{"formula": "CsNaZnS2", "sg": "No. 15", "case": "(0 0 1) slab, 8.2 Å thick layer", "xc": "DFT-HSE06", "theoretical lowest direct bandgap [eV]": 3.002}
{"formula": "NaTaBr6", "sg": "No. 12", "case": "nanosheet, 2 monolayers", "xc": "HSE06+D3", "remark": "doubtful", "hole conductivity effective mass (directional harmonic mean) [m_0]": 2.276}